{"formula": "BaAg2GeS2Te2", "sg": "C2", "xc": "HISS+SOC", "calculated band gap [eV]": 1.6}
{"formula": "SrClBr", "sg": "R-3m", "case": "-1% biaxial strain parallel to (11-20)", "xc": "r2SCAN", "calculated band gap [eV]": 5.3}
{"formula": "ordered ZnS0.5Se0.5", "sg": "P-4m2", "xc": "HSE06", "calculated band gap [eV]": 2.8}
{"formula": "Na2PbI4", "sg": "Cmmm", "xc": "HSE06", "calculated band gap [eV]": 3.6}